First-principles data

crystal	symmetry	method	bulk modulus B [GPa]
TiPtSi	F-43m	PBEsol	180
RuPdSi2	P4/mmm	PBEsol	218